Simulation summary

We ran DFT (PBEsol) on hcp Co in P63/mmc and found that its density of states within about 0.4 eV of the Fermi level is 1.002 states/eV per atom, its spin polarisation near the Fermi level is -45.44 % and its largest spin moment on one atom is 1.587 μB. Experimentally, it has an ordered moment of 1.72 μB (for Co, 0 K, neutron diffraction).

We ran r2SCAN+D3(BJ) on a neutral selenium antisite on the gold site (4-fold site) in beta-AuSe (calculated in a cell of 36 atoms) and found that its density of states within about 0.4 eV of the Fermi level is 0.201 states/eV per atom.

When a neutral native cadmium interstitial in CdSn2Te3 in P-3m1, trigonal (calculated in a cell of 24 atoms) is calculated with SCAN, the density of states within about 0.4 eV of the Fermi level is 0.231 states/eV per atom.

We ran DFT (PBE) on BaSi4Sr in P2/m, monoclinic and found that its density of states within about 0.4 eV of the Fermi level is 0.293 states/eV per atom.

When a substitutional tungsten impurity at the molybdenum site in C4HfMoSi2 in P3m1, trigonal (1 out of 4) is calculated with DFT (PBEsol), the density of states within about 0.4 eV of the Fermi level is 0.268 states/eV per atom.

When tetragonal Al3Zr is calculated with r2SCAN meta-GGA, the density of states within about 0.4 eV of the Fermi level is 0.251 states/eV per atom.

We ran DFT (PBE) on a neutral Al-on-P antisite (4-fold site) in AlB4N3P2 in Cm (30-atom cell) and found that its density of states within about 0.4 eV of the Fermi level is 0.048 states/eV per atom.

When a neutral Se vacancy (next to 3 Mo) in TaMoSe2Te2 in P3m1 (24-atom cell) is calculated with rev-vdW-DF2, the density of states within about 0.4 eV of the Fermi level is 0.571 states/eV per atom.

We ran rSCAN on Ca3LaSi8 in P-4m2, tetragonal and found that its density of states within about 0.4 eV of the Fermi level is 0.271 states/eV per atom.

When BCoNi in Fmmm, orthorhombic is calculated with DFT (PBE) (remark: doubtful: the average over energy may be far from the value at the Fermi level itself, and can even change the other way), the density of states within about 0.4 eV of the Fermi level is 0.863 states/eV per atom and the spin polarisation near the Fermi level is -20.48 %.

When CSiW2 in P6_3/mmc, hexagonal is calculated with DFT (PBE), the density of states within about 0.4 eV of the Fermi level is 0.533 states/eV per atom.

We ran DFT (PBEsol) on body-centered tetragonal In and found that its density of states within about 0.4 eV of the Fermi level is 0.437 states/eV per atom.

We ran DFT (PBE) on orthorhombic PRuZr and found that its density of states within about 0.4 eV of the Fermi level is 0.551 states/eV per atom.

When a substitutional vanadium impurity at the tungsten site (site 2 of 3) in MoN2W in P3m1, trigonal (16.7% V-doped) is calculated with DFT (PBE), the density of states within about 0.4 eV of the Fermi level is 0.716 states/eV per atom, the spin polarisation near the Fermi level is 2.63 %, the net spin moment of the cell is 0.509 μB and the largest spin moment on one atom is 0.406 μB.

We ran DFT (PBEsol) on Zr3CN2 in P-3m1 and found that its density of states within about 0.4 eV of the Fermi level is 0.269 states/eV per atom.

We ran PBE+D3(BJ) on YTaSe5S in Pm and found that its density of states within about 0.4 eV of the Fermi level is 0.268 states/eV per atom and its energy of mixing from YTaS6 and YTaSe6 in the Pm structure is 15.06 meV/atom.

We ran DFT (PBEsol) on a neutral vacant tantalum site (3-fold site) in AlC2Ta3 MAX phase (calculated in a cell of 48 atoms) and found that its density of states within about 0.4 eV of the Fermi level is 0.259 states/eV per atom.

We ran DFT (PBE) on a substitutional lanthanum impurity at the rubidium site in Cu4RbS3 in P4/mmm, tetragonal (1 out of 4) (remark: doubtful) and found that its density of states within about 0.4 eV of the Fermi level is 0.271 states/eV per atom.

We ran DFT (PBE) on a neutral hydrogen interstitial defect in Li4Sr in P6_3/mmc, hexagonal (calculated in a cell of 30 atoms) and found that its density of states within about 0.4 eV of the Fermi level is 0.601 states/eV per atom.

When Ag substituting for Cu in CuAl2SiN4 in P-6m2 (1 in 4) is calculated with DFT (PBE), the density of states within about 0.4 eV of the Fermi level is 0.156 states/eV per atom.

We ran r2SCAN meta-GGA on a substitutional germanium impurity at the arsenic site in Al3AsN2 in Cm, monoclinic (1 out of 5) and found that its density of states within about 0.4 eV of the Fermi level is 0.080 states/eV per atom.

We ran AM05 on a substitutional niobium impurity at the titanium site (site 1 of 2) in N4ScTi3 in R-3m, rhombohedral (8.33% Nb-doped) and found that its density of states within about 0.4 eV of the Fermi level is 0.346 states/eV per atom.

We ran DFT (PBEsol) on fcc Ru and found that its density of states within about 0.4 eV of the Fermi level is 1.011 states/eV per atom.

When Cu2Li3O4 in C2/m, monoclinic is calculated with PBE+D3, the density of states within about 0.4 eV of the Fermi level is 0.208 states/eV per atom, the spin polarisation near the Fermi level is 96.54 % and the largest spin moment on one atom is 0.400 μB.

When a substitutional phosphorus impurity at the sulfur site (next to 2 Ta and 1 W) in MoS8TaW2 in Pmm2, orthorhombic (1 out of 16) is calculated with GFN1-xTB (tight binding), the density of states within about 0.4 eV of the Fermi level is 0.270 states/eV per atom.

We ran PBE+D3(BJ) on a substitutional arsenic impurity at the sulfur site in Pt2SSeTe2 in Pm, monoclinic (25% As-doped) and found that its density of states within about 0.4 eV of the Fermi level is 0.297 states/eV per atom.

When Al4CoNi3 in R-3m, rhombohedral is calculated with DFT-LDA, the density of states within about 0.4 eV of the Fermi level is 0.511 states/eV per atom.

We ran DFT (PBE) on WVO4 in Pmn21 and found that its density of states within about 0.4 eV of the Fermi level is 0.442 states/eV per atom, its spin polarisation near the Fermi level is 37.51 % and its largest spin moment on one atom is 1.203 μB.

When Ni3Au3Sn2 in R-3m is calculated with DFT (PBEsol), the density of states within about 0.4 eV of the Fermi level is 0.484 states/eV per atom.

We ran vdW-DF2 on a neutral boron interstitial defect in CHfN2Ti2 in P3m1, trigonal (calculated in a cell of 24 atoms) and found that its density of states within about 0.4 eV of the Fermi level is 0.310 states/eV per atom.

When Co substituting for Pt in Ir7Pt in Cmmm (1 in 4) is calculated with DFT (PBEsol), the density of states within about 0.4 eV of the Fermi level is 1.024 states/eV per atom, the spin polarisation near the Fermi level is 0.01 %, the net spin moment of the cell is 1.564 μB and the largest spin moment on one atom is 1.315 μB.

When a neutral vacant silver site in AgCa in Cmcm, orthorhombic (calculated in a cell of 24 atoms) is calculated with r2SCAN meta-GGA, the density of states within about 0.4 eV of the Fermi level is 0.548 states/eV per atom.